When thermal ALD of NiSi on Ni/Si-terminated NiSi(010) (axes b < a < c) from Ni(iPr-amd)2, then SiH3Cl (doses: 10 Pa for 2 s then 100 Pa for 10 s, with 5 s purges, iPr-amd: N,N'-diisopropylacetamidinate) is calculated with a mean-field microkinetic model on rev-vdW-DF2 (worse than guessing on published processes) (remark: this model missed its lab check; growth from the precursor alone may be false; the precursor already loosens a ligand as it lands; the model has no sink for the precursor's carbon, so any that stays limits growth; saturation is unsure, as dense layers rebuild the surface; no growth of NiSi, with solid Si3N4 favoured; that may be false, as this functional puts deposition too far uphill), the net Ni growth per cycle (100 °C) is 0.00 atoms/nm², the net Si growth per cycle (100 °C) is 0.00 atoms/nm², the net Ni growth per cycle (200 °C) is 0.00 atoms/nm², the net Si growth per cycle (200 °C) is 0.00 atoms/nm², the net Ni growth per cycle (300 °C) is 0.00 atoms/nm² and the net Si growth per cycle (300 °C) is 0.00 atoms/nm².